DFT results

In2Sc2La2O in I4/mmm, neutral hydrogen at an interstitial site, 35-atom cell by DFT (r2SCAN) -> largest atomic shift in the host crystal 0.160 Å
TiSc3N4 in Cmmm, neutral nitrogen self-interstitial, 32-atom cell by DFT (r2SCAN) -> largest atomic shift in the host crystal 0.651 Å
InIr7 in Fm-3m, neutral boron at an interstitial site, 32-atom cell by DFT (r2SCAN) -> largest atomic shift in the host crystal 0.281 Å
PtHfSr2O6 in C2/m, neutral oxygen monovacancy (5-fold site), 30-atom cell by hybrid DFT (HSE06) -> largest atomic shift in the host crystal 0.327 Å